DFT results

Task: estimate the r2SCAN-D4/SMD//B3LYP-D4 with 12 explicit outer waters result for H⁺ dissociation from aqueous [TeO(C₂H₄NO₂)(OH)₄]⁻ to form [TeO₂(C₂H₄NO₂)(OH)₃]²⁻ (ligand, in any protonation state: glycinate) (remark: the same calculation in ωB97M-V/SMD missed its lab check; the method's mean absolute error on like measurements is 2.6 log units).
Answer: pK_a at 25 °C 7.0

Task: estimate the PBEsol result for polar orthorhombic (Pca21) ZrO2 with Al on 12.5% of the cation sites and compensating vacancies on 3.12% of the O sites ((001) film at +2% biaxial strain, one quasi-random Zr28Al4O62 cell) (remark: not checked against measurements; the polar phase is strongly distorted; a more distorted form of the stress-free polar phase is lower).
Answer: a-axis lattice constant 5.366 Å, cell parameter b 5.109 Å and unit-cell dimension along the c axis 4.996 Å